Calculated properties

We ran r2SCAN with HSE06 band edges on a substitutional bismuth impurity at the zirconium site (Bi_Zr) in ordered Hf0.5Zr0.5O2 (Cmmm, No. 65) (remark: this method missed its lab check) and found that its upper limit of the stable charge-state range is 1 e and its lower end of the stable charge-state range is -1 e. When La on Ti's site in rutile TiO2 (P42/mnm) is calculated with hybrid DFT (HSE06) (remark: not checked against measurements), the upper limit of the stable charge-state range is 1 e and the lower end of the stable charge-state range is -1 e. We ran r2SCAN+rVV10 with HSE06 band edges on a substitutional boron impurity at the selenium site (B_Se) in 2H-molybdenum diselenide (P63/mmc, No. 194) and found that its upper limit of the stable charge-state range is 0.00 e and its lower end of the stable charge-state range is -1 e. When Na on Zr's site in ZrO2 (Pca21) is calculated with r2SCAN with HSE06 band edges (remark: a further charge may be stable), the upper limit of the stable charge-state range is 0.00 e and the lower end of the stable charge-state range is -3 e. We ran hybrid DFT (HSE06) on Sb on Hf's site in HfSiO4 (I41/amd) (remark: a further charge may be stable; this method missed its lab check) and found that its upper limit of the stable charge-state range is 1 e and its lower end of the stable charge-state range is -1 e. When W on Hf's site in monoclinic HfO2 (P21/c) is calculated with DD-RSH-CAM (remark: a further charge may be stable), the upper limit of the stable charge-state range is 2 e and the lower end of the stable charge-state range is -2 e. We ran hybrid DFT (HSE06) on a substitutional copper impurity at the magnesium site (Cu_Mg) in magnesium aluminum oxide spinel (remark: this method missed its lab check) and found that its upper limit of the stable charge-state range is 1 e and its lower end of the stable charge-state range is -1 e. When a substitutional indium impurity at the germanium site (In_Ge) in α-germanium monoselenide (Pnma, No. 62) is calculated with DD-RSH-CAM (remark: a charge may not be stable; this method missed its lab check), the upper limit of the stable charge-state range is 1 e and the lower end of the stable charge-state range is -1 e.